First-principles data

Task: estimate the transition-state theory on r2SCAN+rVV10 result for the reaction MoO2Cl2 → MoOCl2* + O* on clean ruthenium (10-10) surface (0.92 nm² slab cell, gas phase at 10 Pa) (remark: this method missed its lab check on sticking probabilities; a higher saddle may lie on the way; r2SCAN+rVV10's magnetism here may be an artefact; the product can fall back, so it assumes a further step that takes 1 s; with estimated vibrations).
Answer: log10 of the net rate per site in s⁻¹, ignoring competing reactions (150 °C) -5.4, log10 of the net rate per site in s⁻¹, ignoring competing reactions (250 °C) -4.3, log10 of the net rate per site in s⁻¹, ignoring competing reactions (350 °C) -3.6 and log10 of the net rate per site in s⁻¹, ignoring competing reactions (450 °C) -3.0

Q: What does transition-state theory on optB88-vdW//r2SCAN+rVV10 give for the reaction [C4H9S]* + RuO4 → [C4H9S]ORuO3* at a full inhibitor layer of butanethiol (bound by BuSH → C4H9S* + ½ H2; 5.6 per nm²) on pristine (100) surface of TiN (1.78 nm² slab cell, gas phase at 10 Pa) (remark: not checked against measurements; from a constrained structure, not a true saddle; other bonds change too; the reference layer relaxed to a lower form; the top may be a constrained point on the way into the layer; with estimated vibrations)?
A: The log10 of the net rate per site in s⁻¹, ignoring competing reactions (150 °C) is -7.8, the log10 of the net rate per site in s⁻¹, ignoring competing reactions (250 °C) is -6.2 and the log10 of the net rate per site in s⁻¹, ignoring competing reactions (350 °C) is -5.1.